With SCAN+rVV10, we obtain for zirconium pentatelluride (Cmcm) (+1.5% uniaxial strain along [001], other dimensions held) an energy relative to the unstrained cell of 1.677 meV/atom and a uniaxial stress, positive in tension of 0.983 GPa.
Calculations on PtS3SeW (P3m1) with rVV10 yield a density of states within about 0.2 eV of the Fermi level of 0.182 states/eV per atom, a shear modulus (Hill average) of 30.26 GPa, a Young's modulus (Hill average) of 75.46 GPa, an elastic constant C11 of 155.3 GPa, an elastic constant C12 of 38.86 GPa and an elastic constant C13 of 25.90 GPa.